Calculated properties

At the r2SCAN+rVV10 and r2SCAN level, Ag2GeTe2S [Cmc21] (remark: signs depend on the cell's orientation) shows a piezoelectric coefficient d15 of -9.7 pC/N, a piezoelectric coefficient d24 of 4.9 pC/N, a piezoelectric coefficient d31 of 6.0 pC/N, a piezoelectric coefficient d32 of -4.3 pC/N and a piezoelectric coefficient d33 of -6.0 pC/N. At the DFT (r2SCAN) level, ZrYO3 [C2] (remark: signs depend on the cell's orientation) shows a piezoelectric coefficient d14 of 0.9 pC/N, a piezoelectric coefficient d16 of 1.6 pC/N, a piezoelectric coefficient d21 of -0.1 pC/N, a piezoelectric coefficient d22 of 0.7 pC/N, a piezoelectric coefficient d23 of 0.8 pC/N and a piezoelectric coefficient d25 of 1.9 pC/N. According to DFT (r2SCAN), CuGaGeS4 [I-4] (remark: signs depend on the cell's orientation) has a piezoelectric coefficient d14 of 2.1 pC/N, a piezoelectric coefficient d15 of 1.8 pC/N, a piezoelectric coefficient d31 of 0.2 pC/N and a piezoelectric coefficient d36 of 2.6 pC/N. At the DFT (r2SCAN) level, HfSc2MgO6 [R3] (remark: signs depend on the cell's orientation) shows a piezoelectric coefficient d11 of 0.2 pC/N, a piezoelectric coefficient d14 of 2.4 pC/N, a piezoelectric coefficient d15 of -0.3 pC/N, a piezoelectric coefficient d22 of 0.3 pC/N, a piezoelectric coefficient d31 of -0.2 pC/N and a piezoelectric coefficient d33 of -0.9 pC/N. According to DFT (r2SCAN), Ba2(TeO2)(TeO3) [Pm] (remark: signs depend on the cell's orientation) has a piezoelectric coefficient d31 of -0.2 pC/N, a piezoelectric coefficient d32 of 1.0 pC/N, a piezoelectric coefficient d33 of 2.9 pC/N and a piezoelectric coefficient d35 of -3.5 pC/N. According to DFT (r2SCAN), NiMgCaH4 [P213] (remark: signs depend on the cell's orientation) has a piezoelectric coefficient d14 of -16.1 pC/N. At the DFT (r2SCAN) level, Al2Mg2CaN4 [Cm] (remark: signs depend on the cell's orientation) shows a piezoelectric coefficient d11 of 9.1 pC/N, a piezoelectric coefficient d12 of -2.3 pC/N, a piezoelectric coefficient d13 of -7.5 pC/N, a piezoelectric coefficient d15 of -10.2 pC/N, a piezoelectric coefficient d24 of -4.4 pC/N and a piezoelectric coefficient d26 of 2.4 pC/N. At the DFT (r2SCAN) level, ScIn2AlO6 [R3] (remark: signs depend on the cell's orientation) shows a piezoelectric coefficient d11 of 0.2 pC/N, a piezoelectric coefficient d14 of -1.0 pC/N, a piezoelectric coefficient d15 of -3.2 pC/N, a piezoelectric coefficient d22 of -0.2 pC/N, a piezoelectric coefficient d31 of 0.7 pC/N and a piezoelectric coefficient d33 of -6.4 pC/N. According to DFT (r2SCAN), AlGeP [P3m1] (remark: signs depend on the cell's orientation) has a piezoelectric coefficient d15 of -1.0 pC/N, a piezoelectric coefficient d22 of -0.1 pC/N, a piezoelectric coefficient d31 of -0.2 pC/N and a piezoelectric coefficient d33 of 0.7 pC/N. At the DFT (r2SCAN) level, AlMgLiF6 [P321] (remark: signs depend on the cell's orientation) shows a piezoelectric coefficient d11 of 0.4 pC/N and a piezoelectric coefficient d14 of -2.3 pC/N. At the r2SCAN+rVV10 and r2SCAN level, AsS2 [C2] (remark: signs depend on the cell's orientation) shows a piezoelectric coefficient d34 of -20.2 pC/N and a piezoelectric coefficient d36 of -3.5 pC/N. At the DFT (r2SCAN) level, pabstite (SnBaSi3O9) (remark: signs depend on the cell's orientation) shows a piezoelectric coefficient d22 of 1.5 pC/N. At the DFT (r2SCAN) level, tetragonal beta-Bi2O3 (remark: signs depend on the cell's orientation) shows a piezoelectric coefficient d14 of -15.2 pC/N and a piezoelectric coefficient d36 of -7.8 pC/N. According to r2SCAN+U and HSE06, hexagonal InMnO3 [P63cm] (remark: signs depend on the cell's orientation) has a piezoelectric coefficient d15 of 1.4 pC/N, a piezoelectric coefficient d31 of 1.3 pC/N and a piezoelectric coefficient d33 of -2.9 pC/N. According to r2SCAN+rVV10 and r2SCAN, ordered MgTe0.8Se0.2 [P3m1] (remark: signs depend on the cell's orientation) has a piezoelectric coefficient d15 of 10.1 pC/N, a piezoelectric coefficient d22 of -1.5 pC/N, a piezoelectric coefficient d31 of 4.2 pC/N and a piezoelectric coefficient d33 of -8.9 pC/N. According to r2SCAN+rVV10 and r2SCAN, In5As3S3 [Pmm2] (remark: signs depend on the cell's orientation) has a piezoelectric coefficient d15 of -8.5 pC/N, a piezoelectric coefficient d24 of -19.5 pC/N, a piezoelectric coefficient d31 of 0.5 pC/N, a piezoelectric coefficient d32 of -0.9 pC/N and a piezoelectric coefficient d33 of 0.6 pC/N. According to r2SCAN+U and HSE06, HfCr2Sr3O9 [C2] (remark: signs depend on the cell's orientation) has a piezoelectric coefficient d34 of -1.6 pC/N and a piezoelectric coefficient d36 of 2.3 pC/N. At the DFT (r2SCAN) level, AlCd2AgS4 [I-42m] (remark: signs depend on the cell's orientation) shows a piezoelectric coefficient d14 of -13.8 pC/N and a piezoelectric coefficient d36 of -8.2 pC/N. According to DFT (r2SCAN), Bi2Ni2ZrMg [I-42d] (remark: signs depend on the cell's orientation) has a piezoelectric coefficient d14 of 0.4 pC/N and a piezoelectric coefficient d36 of 2.0 pC/N. At the DFT (r2SCAN) level, BeZnSe2 [Pmn21] (remark: signs depend on the cell's orientation) shows a piezoelectric coefficient d15 of 2.7 pC/N, a piezoelectric coefficient d24 of -1.2 pC/N, a piezoelectric coefficient d31 of 0.9 pC/N, a piezoelectric coefficient d32 of -1.0 pC/N and a piezoelectric coefficient d33 of 0.0 pC/N. At the DFT (r2SCAN) level, La4CaSi3O13 [P63] (remark: signs depend on the cell's orientation) shows a piezoelectric coefficient d14 of -11.7 pC/N, a piezoelectric coefficient d15 of -2.0 pC/N, a piezoelectric coefficient d31 of -0.8 pC/N and a piezoelectric coefficient d33 of -0.9 pC/N. At the DFT (r2SCAN) level, TiSrGe2O7 [C2] (remark: signs depend on the cell's orientation) shows a piezoelectric coefficient d34 of -8.5 pC/N and a piezoelectric coefficient d36 of -1.0 pC/N. According to DFT (r2SCAN), ZnCu2SiSe4 [I-42m] (remark: signs depend on the cell's orientation) has a piezoelectric coefficient d14 of -0.3 pC/N and a piezoelectric coefficient d36 of 0.3 pC/N. At the DFT (r2SCAN) level, ZnNa2Si2O6 [Fdd2] (remark: signs depend on the cell's orientation) shows a piezoelectric coefficient d15 of -5.3 pC/N, a piezoelectric coefficient d24 of 9.6 pC/N, a piezoelectric coefficient d31 of -8.1 pC/N, a piezoelectric coefficient d32 of 10.8 pC/N and a piezoelectric coefficient d33 of 2.5 pC/N.